{"formula": "HfF4(-111) slab", "case": "reaction Hf* + 4 F* + 2 HNMe2(g) → Hf vacancy + HfF2(NMe2)2(g) + 2 HF(g) at a top Hf atom (originally bonded to 6 F), cell area 1.78 nm²", "xc": "RPBE//r2SCAN+rVV10", "remark": "r2SCAN+rVV10 missed its lab check on which materials etch", "overall reaction energy per atom removed [eV]": 3.60}
{"formula": "ZnCl2 (bulk)", "sg": "Pna21", "case": "etch reaction ZnCl2(s) + SMe2(g) → ZnCl2(SMe2)(g)", "xc": "ωB97M-V//r2SCAN+rVV10", "remark": "only r2SCAN+rVV10 has a lab check's verdict", "overall reaction energy per atom removed [eV]": 0.79}
{"formula": "ZnF2(110) slab", "case": "reaction Zn* + 2 F* + Htfac(g) → Zn vacancy + ZnF(tfac)(g) + HF(g) (tfac = trifluoroacetylacetonate) at a top Zn atom (originally bonded to 5 F), cell area 1.65 nm²", "xc": "r2SCAN+rVV10", "remark": "this method missed its lab check on which materials etch", "overall reaction energy per atom removed [eV]": 3.53}
{"formula": "α-AlF3(01-12) at its sixfold site", "case": "reaction Al* + 3 F* + 3 SiH4(g) → Al vacancy + AlH3(g) + 3 SiH3F(g) at a top Al atom (originally bonded to 6 F), 1.92 nm² cell", "xc": "r2SCAN+rVV10", "remark": "this method missed its lab check on which materials etch", "overall reaction energy per atom removed [eV]": 7.63}